Formula & Symmetry & Case & Functional & Remark & Result \\
\hline
trigonal PdZnSb2 & P-3m1, no. 164 & - & AM05 & - & near-Fermi-level density of states (DOS, window half-width ≈ 0.2 eV) 0.382 states/eV per atom; average v$_F$ 6.802 10⁵ m/s \\
Mn$_2$CoSn & F$\bar{4}$3m, no. 216 & - & WC & - & near-Fermi-level density of states (DOS, window half-width ≈ 0.2 eV) 1.370 states/eV per atom; average v$_F$ 2.070 10⁵ m/s; degree of spin polarisation around E$_F$ -59.37 %; largest atomic spin magnetic moment 3.134 μ_B \\
Mg$_2$CdN$_2$ & I4/mmm, no. 139 & - & PBEsol+D3(BJ) & - & near-Fermi-level density of states (DOS, window half-width ≈ 0.2 eV) 0.251 states/eV per atom \\
W5Fe & P4/mmm & - & MS2 & - & near-Fermi-level density of states (DOS, window half-width ≈ 0.2 eV) 0.497 states/eV per atom; degree of spin polarisation around E$_F$ -1.42 %; largest atomic spin magnetic moment 1.869 μ_B \\
MgYAuGa & F$\bar{4}$3m, no. 216 & - & hybrid DFT (HSE06) & doubtful & near-Fermi-level density of states (DOS, window half-width ≈ 0.2 eV) 0.304 states/eV per atom; average v$_F$ 8.885 10⁵ m/s \\
GeP & R3m, no. 160 & - & rev-vdW-DF2 & - & near-Fermi-level density of states (DOS, window half-width ≈ 0.2 eV) 0.073 states/eV per atom \\
Ru$_4$NiPdAl$_4$ & Amm2, no. 38 & -1.5% uniaxial strain parallel to [001] & DFT-LDA & - & near-Fermi-level density of states (DOS, window half-width ≈ 0.2 eV) 1.079 states/eV per atom \\
YWO$_4$ & Cmmm, no. 65 & same cell size and shape as ScWO$_4$ & mBEEF & - & near-Fermi-level density of states (DOS, window half-width ≈ 0.2 eV) 0.256 states/eV per atom \\
Mg$_4$IrAgGe$_2$ & P$\bar{6}$m2, no. 187 & - & hybrid DFT (HSE06) & - & near-Fermi-level density of states (DOS, window half-width ≈ 0.2 eV) 0.205 states/eV per atom \\
Sc$_5$C & R$\bar{3}$m, no. 166 & - & DFT (r2SCAN) & - & near-Fermi-level density of states (DOS, window half-width ≈ 0.2 eV) 1.384 states/eV per atom; Hill shear modulus 30.48 GPa; Young's modulus (Voigt–Reuss–Hill average) 79.36 GPa; single-crystal elastic constant C11 136.3 GPa; single-crystal elastic constant C12 48.61 GPa; single-crystal elastic constant C13 25.69 GPa \\
CuLi & Pm$\bar{3}$m, no. 221 & - & DFT-LDA & - & near-Fermi-level density of states (DOS, window half-width ≈ 0.2 eV) 0.299 states/eV per atom \\
Ti3In & Pm-3n & - & hybrid DFT (HSE06) & - & near-Fermi-level density of states (DOS, window half-width ≈ 0.2 eV) 0.757 states/eV per atom \\